vanadium pentoxide (space group C2/m) | r2SCAN+rVV10 | bulk modulus 55 GPa; vs expt.: V2O5 (Pmmn): bulk modulus = 50 GPa
AgZn2AlTe4 (space group I-42m) | DFT (r2SCAN) | bulk modulus 49 GPa